Computed values

formula & space group & case & method & vacuum work function [eV] \\
\hline
Ir2RhTe6 & C2/m & (110)-oriented surface, 7.9 Å film & r²SCAN & 5.1 \\
CoSe2 & - & (001) film, about 10 Å thick & HSE06 & 5.7 \\